DFT results

compound	space group	case	theory	result
SrAt2	P-3m1	-	MVS	effective mass of electrons 0.66 mₑ
Mg2Cd2S3Se	R-3m	-	SevenNet-0 (machine-learned potential)	bulk modulus 69 GPa
Ca2LaPt2PdGa3	Amm2	at 3 GPa	SCAN+rVV10	atomic volume 19.3 Å3/atom
La2S2HF	P-6m2	-	TASK	reciprocal of the direction-averaged inverse hole effective mass 1.065 mₑ